{"formula": "reaction Ru(dmbd)(CO)3(g) + 6 NH3(g) → Ru(s) + 6 HCN(g) + 3 CO(g) + 11 H2(g)", "case": "dmbd: 2,3-dimethylbutadiene", "xc": "RPBE//rev-vdW-DF2", "remark": "this method missed its lab check, putting depositions too far uphill", "electronic reaction energy [eV]": 15.17, "reaction free energy with each gas at 1 bar (200 °C) [eV]": 4.16, "reaction free energy with each gas at 1 bar (300 °C) [eV]": 2.42, "reaction free energy with each gas at 1 bar (400 °C) [eV]": 0.66}
{"formula": "amorphous InGaZnO4", "case": "O atom (bonded to 1 In, 1 Ga and 1 Zn; 1.66 Å from the defect) at interstitial H (charge +1; as a hydroxyl; nearest metals In at 2.4 Å, In at 2.7 Å, Zn at 2.8 Å, Ga at 2.8 Å and In at 2.9 Å)", "xc": "HSE06 on r2SCAN geometries", "remark": "such values missed their lab check; a learned potential made the glass", "quadrupole coupling C_Q of ¹⁷O [MHz]": -3.22}
{"formula": "isolated slab with 2 metal-atom layers built from bulk P42/nmc Hf0.5Zr0.5O2 in the (001) orientation", "case": "hkl for a 3.6 × 3.6 × 5.2 Å cell, Hf/Zr planes alternating, 2 × (O → 2 F) per face per 26 Å²", "xc": "one-shot HSE06 on r2SCAN+rVV10 orbitals and geometries", "remark": "not checked against measurements; the film left that phase as it relaxed, and what it became depends on the search", "excess energy per surface area (mean of both faces, relative to the crystal and free HF and H2O at 0 K) [J/m²]": -1.355, "energy relative to the bulk monoclinic (P21/c) phase and free HF and H2O at 0 K [meV per cation]": -958.6}
{"formula": "gas-phase dissociative electron attachment e⁻ + Si(NMe2)(OH) → Si(NMe2)⁻ + OH", "xc": "CCSD(T)//ωB97X-D3(BJ)", "remark": "not checked against measurements; a ground state's spin is unsure", "thermochemical threshold energy at 0 K [eV]": 5.00}
{"formula": "Si2H6 on Si(110) whose top Si atoms each carry one H", "case": "coverage 0.80 × 10¹⁴ cm⁻², molecular state", "xc": "r2SCAN+rVV10", "remark": "not checked against measurements", "adsorption energy (negative if bound) [eV]": -0.22}
{"formula": "one Ti atom on free-standing pristine monolayer 1T-HfS2", "xc": "HSE06+rVV10 on r2SCAN+rVV10 geometries", "remark": "not checked against measurements; assumes that the spin changes freely", "barrier to pass through the sheet from where it lands [eV]": 3.36}
{"formula": "amorphous In2O3", "case": "In atom (bonded to 6 O at 2.01 to 2.48 Å), defect-free, quenched sample 1", "xc": "r2SCAN with semicore states", "remark": "such values missed their lab check, which had only other elements; a learned potential made the glass", "quadrupole coupling C_Q of ¹¹⁵In [MHz]": -275}
{"formula": "gas-phase reaction VCp2 + HF → VCpF + CpH", "xc": "transition-state theory on ωB97M-V//PBE0-D3(BJ)", "remark": "not checked against measurements; the saddle lies below the separated products; the barrier from the reactants' complex may be much higher", "log10 of the rate per molecule in s⁻¹ under 100 Pa of the co-reactant (200 °C)": -3.0, "log10 of the rate per molecule in s⁻¹ under 100 Pa of the co-reactant (300 °C)": -1.7, "log10 of the rate per molecule in s⁻¹ under 100 Pa of the co-reactant (400 °C)": -0.8}
{"formula": "amorphous SiO2 capacitor with Ru(0001) electrodes and 1.1 excess O atoms per nm²", "case": "O atom (bonded to 1 Si at 1.64 Å and 2 Ru at 2.17 to 2.24 Å; 1.7 Å into the amorphous SiO2 from the electrode's outer plane) in a stack", "xc": "LAK ΔSCF on r2SCAN geometries", "remark": "atoms' shifts narrowly missed their lab check; one small model of the interface; the oxide's binding energies are probably too high", "core-level O 1s binding energy (from the Fermi level, calibrated to one measured line) [eV]": 530.44}
{"formula": "WCl5 on α-quartz SiO2(0001) with 9.7 geminal silanols per nm²", "case": "coverage 0.70 × 10¹⁴ cm⁻², molecular state", "xc": "r2SCAN+rVV10", "shortest bond from adsorbate W to surface O [Å]": 2.25, "shortest hydrogen bond (O-H···Cl, from the surface's H to the acceptor) [Å]": 2.16, "largest change in W-Cl bond length on adsorption [Å]": 0.070}
{"formula": "O/NiAl(110) with 17.3 O atoms nm⁻² adsorbed on the originally clean surface", "case": "0.92 nm² surface cell", "xc": "r2SCAN+rVV10", "remark": "a rebuilt layer, which a real surface needn't reach; from a provisional projection; r2SCAN+rVV10's magnetism here may be an artefact", "mean ICOHP of the intact back bonds to Ni before the modification (lifted surface Al bonded to 2 O of the added atoms) [eV]": -1.35, "mean ICOHP of the intact back bonds to Ni after the modification (lifted surface Al bonded to 2 O of the added atoms) [eV]": -2.19}
{"formula": "amorphous oxide with a metal composition of In:Ga:Zn = 1:3:2", "case": "O atom (bonded to 1 In, 1 Ga and 1 Zn at 1.79 to 2.12 Å), quenched sample no. 5, free of defects", "xc": "r²SCAN", "remark": "such values missed their lab check; a learned potential made the glass", "quadrupole coupling C_Q of ¹⁷O [MHz]": 5.71, "field-gradient asymmetry η": 0.69}
{"formula": "amorphous gallium zinc oxide with an atomic Ga:Zn ratio of 1:5", "case": "O atom (neighbours Ga at 1.81 Å (which has 4 O), Zn at 1.90 Å (4 O), Zn at 1.95 Å (3 O); 2.83 Å from the defect) at an O vacancy (charge +1; the missing O was bonded to 1 Ga and 3 Zn; nearest metals Zn at 1.4 Å, Zn at 2.1 Å, Zn at 2.2 Å, Ga at 2.3 Å and Zn at 3.4 Å)", "xc": "HSE06 on r2SCAN geometries", "remark": "a learned potential made the glass; this form is never the stable one in HSE06", "net s spin on the atom (in its PAW sphere) [electrons]": 0.005, "net p spin on the atom (in its PAW sphere) [electrons]": 0.039}
{"formula": "the reaction Ti(CH3CH(CH3)OH)(CH3CH(CH3)O)3N* → Ti(CH3CH(CH3)O)3N* + CH3CH(CH3)OH* on N/Ti-terminated TiN(100)", "xc": "rev-vdW-DF2", "Ti-O distance in the transition state (breaking bond) [Å]": 3.68, "magnitude of the transition state's imaginary frequency (rigid slab) [cm-1]": 55, "net Bader charge on the adsorbate in the transition state [e]": -1.21, "zero-point correction to the forward barrier [eV]": -0.02}
{"formula": "an extra Cl atom in amorphous TaN", "case": "mean over cells", "xc": "r²SCAN", "remark": "not checked against measurements; an unconverged hop may be higher; the glass itself settled at a saddle, which makes this unsure; leaves out a cell with no converged saddle; a learned potential made the glass", "zero-point correction to the activation energy of permeation (from Cl2 gas) [eV]": 0.03}
{"formula": "zinc-blende GaSb", "sg": "F-43m", "case": "interstitial Ta", "xc": "HSE06", "remark": "an unsure finite-size correction; a lower state may be missing; this method missed its lab check on levels", "emission width at 300 K (hole capture at charge +1) [eV]": 0.24}
{"formula": "CoCl2* + SiCl3* → CoCl* + SiCl4* on CoSi(100) (Co/Si termination)", "xc": "r2SCAN+rVV10//rev-vdW-DF2", "remark": "the same calculation in rev-vdW-DF2 missed its lab check; the energy of spin polarization is rev-vdW-DF2's; the slab's lower magnetic state isn't used; the top lies below the separated reactants or products", "activation barrier from the separately adsorbed reactants [eV]": 1.37}
{"formula": "O-site N dopant in amorphous InGaZnO (In/Ga/Zn = 1/1/4)", "case": "at an O site with original bond lengths of 1.87, 1.92 and 1.93 Å (Zn–O) and 2.24 Å (In–O)", "xc": "HISS", "remark": "a learned potential made the glass; not checked against measurements, and a related check on crystals missed; one site in one model", "reaction energy of filling the O vacancy (negative if favourable) (from ½N2, charge 0 when empty and -1 when filled, Fermi level at the conduction band minimum) [eV]": 0.47, "reaction energy of filling the O vacancy (negative if favourable) (from ½N2, charge +2 when empty and -1 when filled, Fermi level at the conduction band minimum) [eV]": -1.15}
{"formula": "ordered In0.75Al0.25As", "sg": "P-43m", "case": "Ta_Al, ordered compound, μi set to the pure elements", "xc": "HSE06", "remark": "a hybrid suits this metal reservoir poorly; not checked against measurements", "formation energy with Fermi level in mid gap [eV]": 2.13, "most stable charge with Fermi level in mid gap [e]": 1, "formation energy with Fermi level at valence band top (charge +2) [eV]": 1.15, "formation energy with Fermi level at valence band top (charge +1) [eV]": 1.61, "formation energy with Fermi level at valence band top (charge 0) [eV]": 2.44}
{"formula": "gas-phase reaction CoCp(CO)2 → CoCp(CO) + CO", "xc": "ωB97M-V//PBE0-D3(BJ) in PySCF", "remark": "this method missed its lab check; unsure, as CCSD(T) disagrees", "reaction enthalpy at 298 K [kJ/mol]": 99.0}
{"formula": "GaAs", "sg": "F-43m", "case": "(111) ISF, normal strain of −3% across the plane (negative = compressive), σ⊥ held at the resulting value and its work included, one per 44 Å in a periodic cell", "xc": "r²SCAN", "remark": "not checked against measurements; a shift away from the gap comes only from the repetition", "calculated band gap narrowing [eV]": 0.101, "valence band edge relative to the perfect crystal's [eV]": -0.009, "conduction band edge relative to the perfect crystal's [eV]": -0.111}
{"formula": "clean Si(001)-2×1 having a lone carbon atom in the subsurface position just under the site", "case": "reaction GeH4(g) → GeH3* + H* (dissociative adsorption) at the two atoms of one dimer (bare Si and bare Si), 2.36 nm² surface cell", "xc": "transition-state theory on HSE06-D3(BJ)//r2SCAN+rVV10", "remark": "r2SCAN+rVV10 missed its lab check on barriers; a barrierless path may exist", "log10 of the rate constant of crossing the barrier in s⁻¹ (from the adsorbed state, 1000 °C)": 11.0}
{"formula": "CoSi2", "sg": "Fm-3m", "case": "Sb on Si's site", "xc": "PBEsol + defect scattering theory", "remark": "not checked against measurements", "residual resistivity in the dilute limit [μΩ cm per at.%]": 0.979}
{"formula": "Bi diffusion in fcc Cu (bulk)", "xc": "RPBE", "remark": "the same calculation in r2SCAN missed its lab check", "migration barrier of the pair of substitutional Bi and a vacancy on Cu sites [eV]": 0.78}